DFT results

a-In-Zn-O (cation ratio In:Zn = 1:3), 54 Zn atoms, defect-free, melt-quenched sample 3 / LAK on r2SCAN geometries (remark: such values missed their lab check; a learned potential made the glass) / ⁶⁷Zn C_Q magnitude averaged over all sites: 21.5 MHz / mean absolute ⁶⁷Zn quadrupolar coupling constant C_Q over the 41 sites coordinated by 4 O atoms: 21.7 MHz / mean absolute ⁶⁷Zn quadrupolar coupling constant C_Q over the 11 sites coordinated by 5 O atoms: 15.9 MHz
amorphous In-Ga-Zn oxide (In:Ga:Zn = 1:1:4), 48 Zn atoms, defect-free, quenched sample 1 / r2SCAN with semicore states (remark: such values missed their lab check; a learned potential made the glass) / ⁶⁷Zn C_Q magnitude averaged over all sites: 19.6 MHz / mean absolute ⁶⁷Zn quadrupolar coupling constant C_Q over the 38 sites coordinated by 4 O atoms: 19.5 MHz / mean absolute ⁶⁷Zn quadrupolar coupling constant C_Q over the 9 sites coordinated by 5 O atoms: 16.8 MHz
a-InGaZnO4 (cooling rate 270 K/ps), 24 Zn atoms, defect-free, melt-quenched sample 3 / LAK on r2SCAN geometries (remark: such values missed their lab check; a learned potential made the glass) / ⁶⁷Zn C_Q magnitude averaged over all sites: 23.3 MHz / mean absolute ⁶⁷Zn quadrupolar coupling constant C_Q over the 18 sites coordinated by 4 O atoms: 21.9 MHz / mean absolute ⁶⁷Zn quadrupolar coupling constant C_Q over the 5 sites coordinated by 5 O atoms: 23.2 MHz
amorphous oxide with a metal composition of In:Ga:Zn = 2:2:1, non-defective / r2SCAN (remark: such values missed their lab check; a learned potential made the glass) / mean size of the quadrupole coupling C_Q of ⁶⁷Zn (highest of 8 quenched samples): 24.6 MHz / scatter (1σ) of the mean size of the quadrupole coupling C_Q of ⁶⁷Zn (over 8 quenched samples): 2.3 MHz / mean size of the quadrupole coupling C_Q of ⁷¹Ga (mean over 8 quenched samples): 16.1 MHz / mean size of the quadrupole coupling C_Q of ⁷¹Ga (lowest of 8 quenched samples): 14.9 MHz / mean size of the quadrupole coupling C_Q of ⁷¹Ga (highest of 8 quenched samples): 17.0 MHz / scatter (1σ) of the mean size of the quadrupole coupling C_Q of ⁷¹Ga (over 8 quenched samples): 0.7 MHz
amorphous oxide with a metal composition of In:Ga:Zn = 2:1:1, 18 Zn atoms, defect-free, melt-quenched sample 6 / r2SCAN (remark: such values missed their lab check; a learned potential made the glass) / ⁶⁷Zn C_Q magnitude averaged over all sites: 24.5 MHz / mean absolute ⁶⁷Zn quadrupolar coupling constant C_Q over the 13 sites coordinated by 4 O atoms: 25.8 MHz / mean absolute ⁶⁷Zn quadrupolar coupling constant C_Q over the 4 sites coordinated by 5 O atoms: 13.2 MHz
amorphous In-Ga-Zn oxide (In:Ga:Zn = 5:1:6), 36 Zn atoms, defect-free, quenched sample 3 / LAK on r2SCAN geometries (remark: such values missed their lab check; a learned potential made the glass) / ⁶⁷Zn C_Q magnitude averaged over all sites: 20.9 MHz / mean absolute ⁶⁷Zn quadrupolar coupling constant C_Q over the 29 sites coordinated by 4 O atoms: 20.6 MHz / mean absolute ⁶⁷Zn quadrupolar coupling constant C_Q over the 7 sites coordinated by 5 O atoms: 22.2 MHz
amorphous In-Ga-Zn oxide (In:Ga:Zn = 1:1:2), defect-free / r2SCAN (remark: such values missed their lab check; a learned potential made the glass) / mean size of the quadrupole coupling C_Q of ⁶⁷Zn (highest of 6 quenched samples): 23.6 MHz / scatter (1σ) of the mean size of the quadrupole coupling C_Q of ⁶⁷Zn (over 6 quenched samples): 1.2 MHz / mean size of the quadrupole coupling C_Q of ⁷¹Ga (mean over 6 quenched samples): 15.6 MHz / mean size of the quadrupole coupling C_Q of ⁷¹Ga (lowest of 6 quenched samples): 13.4 MHz / mean size of the quadrupole coupling C_Q of ⁷¹Ga (highest of 6 quenched samples): 16.9 MHz / scatter (1σ) of the mean size of the quadrupole coupling C_Q of ⁷¹Ga (over 6 quenched samples): 1.3 MHz
amorphous oxide with a metal composition of In:Ga:Zn = 3:1:1, 14 Zn atoms, defect-free, melt-quenched sample 3 / r2SCAN with semicore states (remark: such values missed their lab check; a learned potential made the glass) / ⁶⁷Zn C_Q magnitude averaged over all sites: 26.1 MHz / mean absolute ⁶⁷Zn quadrupolar coupling constant C_Q over the 12 sites coordinated by 4 O atoms: 25.8 MHz
amorphous oxide with a metal composition of In:Ga:Zn = 4:2:3, non-defective / r2SCAN (remark: such values missed their lab check; a learned potential made the glass) / mean size of the quadrupole coupling C_Q of ⁶⁷Zn (highest of 6 quenched samples): 23.9 MHz / scatter (1σ) of the mean size of the quadrupole coupling C_Q of ⁶⁷Zn (over 6 quenched samples): 1.8 MHz / mean size of the quadrupole coupling C_Q of ⁷¹Ga (mean over 6 quenched samples): 15.4 MHz / mean size of the quadrupole coupling C_Q of ⁷¹Ga (lowest of 6 quenched samples): 13.9 MHz / mean size of the quadrupole coupling C_Q of ⁷¹Ga (highest of 6 quenched samples): 17.7 MHz / scatter (1σ) of the mean size of the quadrupole coupling C_Q of ⁷¹Ga (over 6 quenched samples): 1.3 MHz
amorphous In-Ga-Zn oxide (In:Ga:Zn = 4:1:1), defect-free / HSE06 on r2SCAN geometries (remark: such values missed their lab check; a learned potential made the glass) / mean size of the quadrupole coupling C_Q of ⁶⁷Zn (highest of 4 quenched samples): 30.9 MHz / scatter (1σ) of the mean size of the quadrupole coupling C_Q of ⁶⁷Zn (over 4 quenched samples): 4.2 MHz / mean size of the quadrupole coupling C_Q of ⁷¹Ga (mean over 4 quenched samples): 16.4 MHz / mean size of the quadrupole coupling C_Q of ⁷¹Ga (lowest of 4 quenched samples): 14.1 MHz / mean size of the quadrupole coupling C_Q of ⁷¹Ga (highest of 4 quenched samples): 18.1 MHz / scatter (1σ) of the mean size of the quadrupole coupling C_Q of ⁷¹Ga (over 4 quenched samples): 1.7 MHz
a-Ga-Zn-O (cation ratio Ga:Zn = 1:2), 48 Zn atoms, defect-free, melt-quenched sample 2 / HSE06 on r2SCAN geometries (remark: such values missed their lab check; a learned potential made the glass) / ⁶⁷Zn C_Q magnitude averaged over all sites: 22.4 MHz / mean absolute ⁶⁷Zn quadrupolar coupling constant C_Q over the 43 sites coordinated by 4 O atoms: 22.4 MHz / mean absolute ⁶⁷Zn quadrupolar coupling constant C_Q over the 5 sites coordinated by 5 O atoms: 22.0 MHz
amorphous In-Ga-Zn oxide (In:Ga:Zn = 1:2:1), 18 Zn atoms, defect-free, quenched sample 2 / r2SCAN (remark: such values missed their lab check; a learned potential made the glass) / ⁶⁷Zn C_Q magnitude averaged over all sites: 21.6 MHz / mean absolute ⁶⁷Zn quadrupolar coupling constant C_Q over the 11 sites coordinated by 4 O atoms: 20.0 MHz / mean absolute ⁶⁷Zn quadrupolar coupling constant C_Q over the 7 sites coordinated by 5 O atoms: 24.2 MHz